r2SCAN meta-GGA gives Ba4(HF2)(PF6)3F4 (space group P-1) an electrons per atom (filled shells, Ba 5p) of 5.9, a band centre from the valence band top (filled shells, Ba 5p) of -8.88 eV, an electrons per atom (filled shells, P 3p) of 0.8, a band centre from the valence band top (filled shells, P 3p) of -6.89 eV, an electrons per atom (filled shells, H 1s) of 0.3 and a band centre from the valence band top (filled shells, H 1s) of -5.44 eV.
r2SCAN meta-GGA predicts that Ag3Cl3F2 (space group Cm) has an electrons per atom (filled shells, Ag 4d) of 9.6, a band centre from the valence band top (filled shells, Ag 4d) of -2.74 eV, an electrons per atom (filled shells, Cl 3p) of 5.4, a band centre from the valence band top (filled shells, Cl 3p) of -3.19 eV, an electrons per atom (filled shells, F 2p) of 5.7 and a band centre from the valence band top (filled shells, F 2p) of -3.14 eV.
r2SCAN+rVV10 predicts that C20H26N4NiO8 (space group P-1) has an electrons per atom (filled shells, N 2p) of 3.1, a band centre from the valence band top (filled shells, N 2p) of -6.21 eV, an electrons per atom (filled shells, H 1s) of 0.6, a band centre from the valence band top (filled shells, H 1s) of -6.88 eV, an electrons per atom (filled shells, Ni 3d) of 8.5 and a band centre from the valence band top (filled shells, Ni 3d) of -1.51 eV.
r2SCAN meta-GGA predicts that NaGaS2 (space group I-42d) has an electrons per atom (filled shells, Ga 4s) of 0.9, a band centre from the valence band top (filled shells, Ga 4s) of -7.22 eV, an electrons per atom (filled shells, Ga 4p) of 1.7, an electrons per atom (filled shells, S 3p) of 4.8 and a band centre from the valence band top (filled shells, S 3p) of -1.71 eV.